With r2SCAN+rVV10, we obtain for the reaction Ga(CH3)3(g) → Ga(CH3)2* + CH3* (dissociative adsorption; Ga(CH3)2 goes to the N atom and CH3 to the Al atom) at two top atoms that face each other across a trough (bare Al and bare N) on bare AlN(10$\bar{1}$0) surface (surface cell area 1.23 nm²) (remark: the saddle covers only a later part of the step; the saddle may be that of another motion) a transition-state interatomic distance of the Ga–N bond made in the reaction of 1.92 Å, a transition-state interatomic distance of the C–Al bond made in the reaction of 2.01 Å, a R(Ga-C) in the transition-state geometry, bond broken of 2.78 Å and a lower bound on the imaginary frequency of the transition state of 56 1/cm.
Calculations on $\mathrm{Hg_{Ti}}$ in rutile TiO$_2$ (space group No. 136) (overall spin moment 0 μB when the defect charge is +2, 1 μB when it is +1) with HISS (remark: one charge is never the lowest (negative U); depends on the cell's size; the host also self-traps holes; such barriers missed their lab check, and real ones can be far lower) yield a classical hole-capture energy barrier from the crossing of the configuration-coordinate curves, initial charge +1 of 0.01 eV and a non-radiative hole-capture barrier by Marcus theory, starting from charge state +1 of 0.00 eV.
With ωB97X-D3(BJ), we obtain for the oxidative addition reaction Ru(CO)$_4$ + H$_2$S → RuH(SH)(CO)$_4$ in the gas phase an entropy of reaction at 298 K and 1 bar of -156.4 J/(mol K) and a ΔZPE of reaction of 10.0 kJ/mol.
With HISS, we obtain for interstitial H near the interface of orthorhombic HfO2(100) on amorphous SiO2 (0.7 Å into the amorphous SiO2 from interface 1, bonded to 1 O at charge +1, bonded to 1 Si at charge -1) (remark: one site in one model; one charge is only metastable; the same calculation in HSE06 missed its lab check) an ε(+1/0) above the valence band of orthorhombic-phase HfO$_2$ of 8.01 eV.
With DD-PBE0 on HSE06 geometries, we obtain for $\mathrm{Zr_{Hf}}$-$\mathrm{Ti_{Hf}}$ in Hf1 O2 (space group No. 29) (charge +1, spin 1/2, about C1 symmetry, nucleus: Hf with 7 O at 2.03 to 2.26 Å, 2.26 Å from the atom with the most spin) (remark: a lower, rearranged state exists; the electron may be partly the host's own) a spin-up minus spin-down electron count in the atom's Voronoi cell of -0.005 electrons.
Calculations on orthorhombic Pca2_1 HfO$_2$:Mg (3.12% of cation sites) with compensating vacancies on 1.56% and additional uncompensated vacancies on 1.56% of the O sites (no applied stress, random alloy modelled by one Hf$_{31}$MgO$_{62}$ SQS, single-domain, axis convention: 1 the longest axis, 3 parallel to P on the fluorite-referenced branch) with r2SCAN+rVV10 (remark: not checked against measurements) yield a piezoelectric tensor component d$_{33}$ of -2.2 pm/V, a piezoelectric tensor component d$_{31}$ of -2.0 pm/V, a piezoelectric tensor component d$_{32}$ of -1.8 pm/V, a piezoelectric tensor component d$_{15}$ of -2.3 pm/V, a piezoelectric tensor component d$_{24}$ of 7.2 pm/V and a d$_{33,f}$ with in-plane substrate clamping, along c of -3.41 pm/V.
With harmonic transition-state theory on RPBE//rev-vdW-DF2, we obtain for the reaction MoCp2Cl2* → MoCp2Cl* + Cl* on Mo(110) precovered with 5.7 CH3 per nm² (1.75 nm² surface supercell) (remark: an adsorbed state may be short-lived; may be too fast, as any rise to the separated fragments isn't counted; the reactant is unbound in this method, so this means little) a log10(k$_f$/s⁻¹) at 200 °C of 7.9, a log10(k$_f$/s⁻¹) at 300 °C of 8.8 and a log10(k$_f$/s⁻¹) at 400 °C of 9.4.
Calculations on $\mathrm{Ta_{Ga}}$ in Ga1 Sb1 (charge state 0, 2 unpaired spins, defect concentration 1e20 cm⁻³) with PBEsol (partly with r2SCAN force constants) + T-matrix and Boltzmann transport (remark: the same calculation in r2SCAN missed its lab check; leaves out scattering by the defect's spin or reorientation; the host's gap nearly or wholly closes in this functional; sensitive to a small gap between the defect's levels) yield an average phonon-defect relaxation rate 1/τ at 0.5 THz, mass mismatch only of 0.068 ns⁻¹, an average phonon-defect relaxation rate 1/τ at 1 THz, mass mismatch only of 3.7 ns⁻¹, an average phonon-defect relaxation rate 1/τ at 1.5 THz, mass mismatch only of 29 ns⁻¹, an average phonon-defect relaxation rate 1/τ at 2 THz, mass mismatch only of 15 ns⁻¹ and an average phonon-defect relaxation rate 1/τ at 3 THz, mass mismatch only of 4.8 ns⁻¹.
With r2SCAN+rVV10//rev-vdW-DF2, we obtain for the elementary step Si$_2$H$_6$* → 2 SiH$_3$* on a CoSi(100) slab exposing both Co and Si and precovered with 3.4 CO/nm² (1.17 nm² surface supercell) (remark: the same calculation in rev-vdW-DF2 missed its lab check on clean surfaces' barriers; it may split as it lands; the slab's lower magnetic state isn't used) an E$_{TS}$ − E$_{IS}$, with the adsorbed reactant as initial state of 0.51 eV.
With DD-PBE0 on HSE06 geometries, we obtain for $\mathrm{Zn_{Al}}$-$\mathrm{Mg_{Al}}$ in alpha-Al$_2$O$_3$ (space group No. 167) (charge +1, spin 3/2, about C1 symmetry, nucleus: Al with 6 O at 1.83 to 1.99 Å, 6.6 Å from the atom with the most spin) a ²⁷Al C$_Q$ of -2.70 MHz and a spin-up minus spin-down electron count in the atom's Voronoi cell of -0.008 electrons.
With HISS, we obtain for an O vacancy near the interface of amorphous Al2O3 on amorphous SiO2 (2.1 Å into the amorphous Al2O3 from interface 1, total charge +2, reaction: H in the O vacancy + H on a nearby anion → the vacancy + H2) (remark: one path at one site in one model; an end point may not be fully relaxed; may include a change elsewhere in the stack; not checked against measurements) a reverse activation energy of 1.13 eV.
With r2SCAN on HSE06 geometries, we obtain for Al on Zr's site next to interstitial H in monoclinic ZrO2 (space group P21/c) (charge +1, spin 1/2, about C1 symmetry, nucleus: O with 3 Zr at 2.14 to 2.23 Å, with the most spin) (remark: a lower, rearranged state exists; in a test radical the isotropic part was over 25% off the all-electron value) an isotropic hyperfine parameter a for ¹⁷O of -89.1 MHz and a ¹⁷O anisotropic HFCC A$_{aniso}$ (A∥ = A$_{iso}$ + 2A_aniso) of -106 MHz.